{"formula": "CaWO4(001) (I4_1/a)/Cu3NbS4(100) (P-43m) heterojunction", "xc": "r2SCAN+rVV10 with HSE06 band edges", "valence band step from Cu3NbS4 to CaWO4 [eV]": -2.63, "conduction band step from Cu3NbS4 to CaWO4 [eV]": 0.371}
{"formula": "Pd(111) (Fm-3m)/GdVO4(100) (I4_1/amd) contact", "xc": "r2SCAN+rVV10 with HSE06 band edges", "remark": "this method failed a lab check: a barrier's change between two metals on one substrate; 4f levels left out", "electron Schottky barrier [eV]": 0.839, "hole Schottky barrier [eV]": 3.62}